{"formula": "Ti-Cu-Al compound TiCu₂Al", "sg": "Fm-3m", "case": "substitutional germanium on the aluminum site, 1 of 8 replaced", "xc": "PBEsol", "D(E) averaged from about 0.4 eV below to about 0.4 eV above EF [states/eV per atom]": 0.489}
{"formula": "Pt₄SSe₅Te₂", "sg": "P1", "case": "neutral selenium interstitial, 24-atom host supercell", "xc": "rev-vdW-DF2", "D(E) averaged from about 0.4 eV below to about 0.4 eV above EF [states/eV per atom]": 0.287}
{"formula": "rock-salt InAs", "sg": "Fm-3m", "case": "Ta substituting for In, 1 in 16", "xc": "PBEsol", "D(E) averaged from about 0.4 eV below to about 0.4 eV above EF [states/eV per atom]": 0.449}
{"formula": "niobium oxide Nb₆O", "sg": "C2/m", "xc": "PBEsol", "D(E) averaged from about 0.4 eV below to about 0.4 eV above EF [states/eV per atom]": 0.696}